Simulation summary

When a Cl atom (in Cl3Zr; bonded to Zr) of the adsorbed product of the step O-H* + ZrCl4 → O-ZrCl3* + HCl on (0001)-oriented hexagonal La2O3 with a hydroxylated surface carrying 10.0 OH sites per nm² (coverage 0.83 per nm²) is calculated with r²SCAN on r²SCAN+rVV10 geometries (remark: one of several forms of this termination; the surface is metastable, as it has a lower form; the product may have lower forms), the Bader charge of Cl (ground state) is -0.73 e.
We ran r²SCAN ΔSCF on r²SCAN+rVV10 geometries on a Mo atom (bonded to 2 O and 2 Cl, and to 2 O of the surface) of intact adsorbed MoO2Cl2 on amorphous Ta2O5 with a surface OH density of 4.7 nm⁻² (coverage 0.79 per nm²) (remark: its lab check passed, but had no case like this; one small patch, and a learned potential made the glass; the surface is metastable, as it has a lower form; its calibration, in a metal, may not carry over; less sure, as electrons probably drifted into a level that the hole pulls down; functionals disagree widely; less sure for a transition metal in a compound) and found that its core-level Mo 3d5/2 binding energy (from the vacuum level of the adsorbate-free surface, calibrated to one measured line) is 237.47 eV.
When the reaction O-H* + O-SnCl3* → (O)2SnCl2* + HCl (later ligand exchange; following O-H* + SnCl4 → O-SnCl3* + HCl; the grafted Sn is bonded to one O and one OH of the surface) on rutile SnO2(110), hydroxylated with 4.7 terminal OH/nm² and 4.7 bridging OH/nm² (1.29 nm² cell) is calculated with RPBE//r²SCAN+rVV10 (remark: not checked against measurements; sensitive to the slab's thickness), the reaction energy (to the separated products) is 0.80 eV, the reaction energy (to the adsorbed products, before desorption) is 0.73 eV and the desorption energy of the gaseous product is 0.07 eV.
We ran r²SCAN+rVV10//rev-vdW-DF2 on the reaction MoOCl4(g) + Si2Cl6(g) + 6 H2(g) → MoSi2(s) + 10 HCl(g) + H2O(g) (remark: this method missed its lab check, putting depositions too far uphill) and found that its electronic reaction energy is 3.76 eV, its reaction free energy with each gas at 1 bar (200 °C) is 1.71 eV, its reaction free energy with each gas at 1 bar (300 °C) is 1.25 eV and its reaction free energy with each gas at 1 bar (400 °C) is 0.80 eV.
We ran RPBE//rev-vdW-DF2 on adsorbed Al(CH3)2ClI splitting into adsorbed Al(CH3)ClI and CH3 on θ-CuAl2(101) (Al/Cu-terminated) (remark: this method puts whole depositions too far uphill) and found that its reaction energy (each species adsorbed separately) is -0.25 eV.
When an ordered monolayer of the sulfonic acid C4H10O3S (R-SO3H → RSO3* + ½ H2, R = butyl) on bare Ta(110) substrate (4.35 molecules per nm², 1 per cell) is calculated with BEEF-vdW on rev-vdW-DF2 geometries (remark: not checked against measurements), the reaction energy per molecule (from the uncoated surface and the gas, negative if favourable) is -2.40 eV and the work function of the uncoated surface is 5.01 eV.
When gaseous InAsC12H28 in the saturated vapor over solid In2(C8H18As)2(Et)4 (C8H18As has SMILES CC(C)(C)[As-]C(C)(C)C) (molecular crystal, space group P2/c, 2 formula units per primitive cell) is calculated with r²SCAN+rVV10//rev-vdW-DF2 (remark: the same calculation in rev-vdW-DF2 missed its lab check on differences between like compounds; melting and decomposition are ignored), the mole fraction (at the temperature where the vapor pressure is 1 Torr) is 0.026.
We ran HISS on Hg on Ti's site in rutile TiO2 in P42/mnm (net spin 1 μB at charge -1 and 0 μB at charge -2) (remark: one charge is never the lowest (negative U); depends on the cell's size; such barriers missed their lab check, and real ones can be far lower) and found that its classical capture barrier from the configuration-coordinate curves (electron capture at charge -1) is 0.90 eV and its Marcus capture barrier (electron capture at charge -1) is 0.94 eV.
We ran ωB97X-D3(BJ) on the GeCl(OCH3)3 + CH3OH → Ge(OCH3)4 + HCl TS (protolysis, gas phase) (singlet path) and found that its H-Cl distance (forming bond) is 1.71 Å and its H-Cl Mayer bond order (forming bond) is 0.37.
When O at the Sb position (O_Sb) in Al4Sb3As in P-43m (an ordered alloy) is calculated with DD-RSH-CAM, the distance from the O atom to its nearest neighbour, Al (charge +1) is 1.91 Å, the displacement of the O atom from the lattice site (charge +1) is 0.66 Å, the distance from the O atom to its nearest neighbour, Al (charge -1) is 1.72 Å and the displacement of the O atom from the lattice site (charge -1) is 1.18 Å.
When a Zn atom (neighbours O at 1.86, 1.90, 1.99 and 2.21 Å; nearest metal Zn at 2.68 Å; 2.4 Å from the defect) at interstitial H (charge +1; as a hydroxyl; nearest metals Zn at 2.4 Å, Zn at 2.4 Å, Zn at 2.4 Å, Zn at 2.7 Å and Ga at 2.7 Å) in amorphous Ga-Zn mixed oxide with a molar Ga-to-Zn ratio of 1:1 is calculated with HSE06 on r²SCAN geometries (remark: such values missed their lab check; a learned potential made the glass), the quadrupole coupling C_Q of ⁶⁷Zn is 33.4 MHz and the field-gradient asymmetry η is 0.48.
When Be on C's site next to Mg on C's site in C in Fd-3m (charge +1, spin 1/2, about Cs symmetry, nucleus: C with 4 C at 1.48 to 1.55 Å, 1.48 Å from the atom with the most spin, mean of 2 alike) is calculated with HSE, the isotropic ¹³C hyperfine coupling a is -15.1 MHz, the axial ¹³C hyperfine coupling b (A∥ = a + 2b) is 1.60 MHz, the net spin on the atom (in its Voronoi cell) is 0.000 electrons, the net s spin on the atom (in its PAW sphere) is -0.002 electrons and the net p spin on the atom (in its PAW sphere) is -0.005 electrons.
We ran RPBE//r²SCAN+rVV10 on the reaction H2O(g) + H* → OH* + H2(g) (exchange with a surface group; the molecule's H atom bonds to the surface group's H atom, and the rest of the molecule stays on the surface) at a surface Al atom on AlN(0001) with adsorbed H (H on three top atoms in four, 1.00 nm² cell) (remark: not checked against measurements) and found that its adsorption energy before reaction (negative if bound) is -1.48 eV, its reaction energy (from the separated reactants to the separated products) is -1.35 eV, its reaction energy (from the separated reactants to the adsorbed products, before desorption) is -1.14 eV and its desorption energy of the gaseous product is -0.20 eV.
When a Si interstitial defect (Si_i) in α-Ga2O3 in R-3c (charge +4, no free-carrier scattering, averaged over directions) is calculated with HSE06 (partly with r²SCAN force constants) + T-matrix and Boltzmann transport (remark: the same calculation in r2SCAN missed its lab check on dopants that give free carriers; the defect's scattering is probably a little low), the threshold defect concentration (lowering the lattice thermal conductivity at 300 K by 10%) is 2.3e+19 cm⁻³ and the threshold defect concentration (lowering the lattice thermal conductivity at 300 K by 50%) is 4e+20 cm⁻³.
When Ag solute in tantalum nitride (TaN) in P-62m (rich limits set by the pure elements or spontaneous vacancies, ignoring other compounds) is calculated with r²SCAN (remark: not checked against measurements; may not be converged with the cell's size; this route is in doubt), the equilibrium activation energy of diffusion as an interstitial, from its most stable site (Ta-rich) is 8.63 eV and the equilibrium activation energy of diffusion as an interstitial, from its most stable site (N-rich) is 11.33 eV.
When one Ar atom in amorphous La2Si2O7 (at one cell's bottleneck, centred 1.72 Å from the nearest atom of the undisturbed glass, closest contact Ar to O 2.69 Å) is calculated with rev-vdW-DF2 on r²SCAN+rVV10 geometries (remark: not checked against measurements; a learned potential made the glass; bonds of the glass change; what the saddle joins is unconfirmed; the top is approximate, as no saddle converged), the barrier to permeation (highest point of the easiest path through the glass, relative to the free gas) is 2.77 eV and the barrier to diffusion (highest point of the easiest path through the glass, relative to the lowest site) is 2.81 eV.
We ran r²SCAN with HSE06 band edges on Ni at the Mg position (Ni_Mg) in magnesium zinc oxide (MgZnO2) in Pmc21 (an ordered alloy, with the pure elements as reservoirs) (remark: not checked against measurements) and found that its formation energy with Fermi level in mid gap is 4.11 eV and its most stable charge with Fermi level in mid gap is 0.00 e.
When Cr at the Ti position (Cr_Ti) in tetragonal SrTiO3 in I4/mcm (charge 0, spin 1, about C1 symmetry, nucleus: O with 1 Ti at 1.92 Å, 1 Cr at 1.96 Å and 2 Sr at 2.68 to 2.69 Å, 1.96 Å from the atom with the most spin) is calculated with HSE (remark: some of the distortion may be the host's own), the isotropic ¹⁷O hyperfine coupling a is 1.65 MHz, the axial ¹⁷O hyperfine coupling b (A∥ = a + 2b) is 1.98 MHz, the quadrupole coupling eQVzz/h of ¹⁷O is -3.02 MHz, the field-gradient asymmetry η is 0.03, the net spin on the atom (in its Voronoi cell) is 0.030 electrons and the net p spin on the atom (in its PAW sphere) is 0.013 electrons.
When the P-F pair (P_N–F_N) in hexagonal GaN (charge +1, spin 1/2, about C1 symmetry) is calculated with PBEsol on HSE06 geometries (remark: this charge is never the stable one), the net spin on all the F atoms is 0.10 electrons, the net spin on all the Ga atoms is 0.51 electrons, the net spin on all the N atoms is 0.35 electrons and the net spin on all the P atoms is 0.03 electrons.
We ran r²SCAN on HSE06 geometries on a pair made of vanadium at the Si position and Mg at the Si position in 4H-SiC (4H polytype, charge +1, spin 1, on the hexagonal site of Si and the quasi-cubic site of Si, about Cs symmetry, nucleus: Si with 4 C at 1.84 to 1.88 Å, 1.84 Å from the atom with the most spin, mean of 2 alike) (remark: the isotropic part lacks core polarization) and found that its isotropic ²⁹Si hyperfine coupling a is 12.9 MHz and its axial ²⁹Si hyperfine coupling b (A∥ = a + 2b) is 0.35 MHz.
We ran rev-vdW-DF2//r²SCAN+rVV10 on the reaction HCl(g) → HCl(surface, split or whole) on amorphous HfO2 with 6.7 OH per nm², after adsorbing 6.7 HCl per nm² (1.20 nm² cell) (remark: not checked against measurements; a rebuilt layer, which a real surface needn't reach; one patch of a glass that a learned potential made) and found that its mean reaction energy (from 5.0 per nm² up to this coverage) is -0.58 eV.
When the reaction MoOCl3* → MoOCl2* + Cl* on Mo(110) precovered with 7.1 CH3 per nm² (1.12 nm² cell) is calculated with rev-vdW-DF2 (remark: this method missed its lab check on clean surfaces' barriers; the barrier may be too high, as the path starts above the reactants' lowest state; the saddle has no imaginary mode on a rigid slab; the layer rearranges into a higher form than its reference, and a lower one may exist; an earlier saddle may be higher), the energy of the transition state relative to the gas-phase reactant is -1.65 eV and the energy of the transition state less that on the clean surface, both relative to the gas is 3.51 eV.
We ran r²SCAN on La at the Nb position (La_Nb) in NbAl3 intermetallic in I4/mmm and found that its Bader charge of La is 0.28 e, its magnetic moment of La is 0 μB, its relaxation volume is 21.4 Å³ and its shortest La-Al distance is 2.81 Å.
We ran PBEsol ΔSCF on r²SCAN+rVV10 geometries on an N atom (in C4H12NSi; bonded to 2 C and Si, and to Zr of the surface) of the adsorbed product of the step O-H* + SiH2(NEt2)2 → O-SiH2(NEt2)* + HNEt2 on ZrO2(-111) (monoclinic, hydroxylated, bridging OH at 4.5 nm⁻²) (coverage 0.75 per nm²) (remark: not checked against measurements; the product may have lower forms) and found that its core-level N 1s binding-energy shift (relative to N bonded to 2 C and Si in gaseous SiH2(NEt2)2) is -0.04 eV.
When the reaction Si-O + H2 → Si-H + H-O of one molecule with one Si-O bond in Al2SiO5 in the amorphous state (at one 1.62 Å bond picked as typical, with the attacked Si bonded to 5 O, and the leaving O to 1 Si and 2 Al at angles of 93° and 132° to the bond, at the transition state) is calculated with r²SCAN+rVV10 (remark: a learned potential made the glass; other bonds change too; the attacked bond doesn't fully break), the Bader charge of the attacked Si is 3.24 e, the Bader charge of the leaving O is -1.51 e, the Bader charge of the molecule's attacking H is -0.70 e and the Bader charge of the transferred H is 0.57 e.
When Au at the W position (Au_W) in tungsten carbide (W2C) in P-31m is calculated with optB86b-vdW on r²SCAN geometries (remark: not checked against measurements), the solution energy (against bulk Au and bulk W) is 2.64 eV.
When the etch step (*N)SiF3 + HF(g) + NH3(g) → *NH + NH3(g) + SiF4(g) (HF breaking the last Si-N back bond, with NH3 as the proton's relay; once the site has reacted with 2 HF; the site also has a dative bond to *NH2) on β-Si3N4(10-10) with 4.5 NH2 and 4.5 NH per nm² (1.32 nm² cell) is calculated with transition-state theory on rev-vdW-DF2//r²SCAN+rVV10 (remark: r2SCAN+rVV10 missed its lab check on barriers; the products lie above the transition state), the log10 of the rate constant of crossing the barrier in s⁻¹ (from the adsorbed state, 25 °C) is -4.0, the log10 of the rate constant of crossing the barrier in s⁻¹ (from the adsorbed state, 250 °C) is 2.8 and the log10 of the rate constant of crossing the barrier in s⁻¹ (from the adsorbed state, 600 °C) is 6.4.
When the surface reaction cyclo[CH(SiI)CHCHCHCH]* -> cyclo[CH(Si)CHCHCHCH]* + I* on mixed Ni–Si-terminated NiSi(010) (cell setting with b < a < c) is calculated with rev-vdW-DF2 (remark: not checked against measurements), the reaction energy (each species adsorbed separately) is -0.10 eV.
We ran r²SCAN ΔSCF on a Hf atom (bonded to 6 O at 1.94 to 2.23 Å; 2.9 Å from the defect's centre; 3.0 Å into the monoclinic HfO2(010) from the electrode's outer plane) at H on O's site (2.0 Å into the monoclinic HfO2(010) from the electrode's outer plane) in a stack of TiN(001)/m-HfO2(010)/TiN(001) stack with 7.5 extra O atoms per nm² (remark: atoms' shifts narrowly missed their lab check; one small model of the interface; includes a wider rearrangement of the stack; atoms move off their sites; the oxide's binding energies are probably too high) and found that its difference of the Hf 4f binding energy from that of gaseous HfF4 (the solid's counted from the Fermi level, and the gas's from the vacuum level) is -8.90 eV.
We ran GGA-PBEsol on the band of the symmetric Hf-Cl stretch of Cl bonded to Hf (one mode per cell) at the reacting site after the step HfCl4 → HfCl3* + Cl* on adsorbate-free monoclinic WO3(001) (1.1 nm² cell) (remark: such values missed their lab check in r2SCAN+rVV10; the product may have lower forms; less sure, as it couples to atoms that were held) and found that its harmonic wavenumber is 389 cm-1.
When an O atom (bonded to 1 Ga and 2 Zn; 3.65 Å from the defect) at an O vacancy holding one H (charge -1; as H on metal; the missing O was bonded to 1 Ga and 3 Zn; nearest metals Zn at 1.5 Å, Ga at 1.7 Å, Zn at 2.0 Å, Zn at 2.3 Å and Ga at 3.5 Å) in non-crystalline In–Ga–Zn oxide with [In]:[Ga]:[Zn] = 1:3:6 is calculated with LAK on r²SCAN geometries (remark: such values missed their lab check; a learned potential made the glass; metals trap two of the electrons, and in HSE06 such forms are almost never as stable as charge +1), the quadrupole coupling C_Q of ¹⁷O is 4.01 MHz.
When the recoil ejection of W from the surface of pristine W(110) after an uptake of 4.7 H atoms nm⁻² (kick along the outward normal to the W atom, which has 10 W-W and 2 W-H bonds to the surface and lies 1.11 Å below the highest atom, 0.85 nm² cell at 0 K) is calculated with RPBE on r²SCAN geometries (remark: the same calculation in r2SCAN missed its lab check on differences between elements' cohesive energies; the free atom's calculated spin isn't the real one's), the frozen-atom removal energy (to take neutral W far away with every atom frozen) is 9.59 eV.